crystal, space group, system, method, remark, defect formation enthalpy ΔHf [eV]
triclinic Pt4SSe5Te2, P1, "neutral Pt vacancy (V_Pt) (site 1 of 4), 24-atom cell, from the pure elements", r2SCAN, doubtful: it includes the strain energy of another functional's geometry, 2.73
monoclinic AlAs2Ga, Cm, "neutral Al vacancy (V_Al), 40-atom cell, from the pure elements", HSE06, doubtful: it includes the strain energy of another functional's geometry, 1.85
hexagonal In3Zr5, P63/mcm, "neutral antisite In on the Zr sublattice (In_Zr) (8-fold site), 32-atom cell, Zr-rich", LDA, doubtful: it includes the strain energy of another functional's geometry, 1.42
HfTiMn4, F-43m, "neutral Mn-on-Hf antisite, 24-atom cell, from the pure elements", PBEsol, doubtful: two programs disagree under PBEsol, 1.23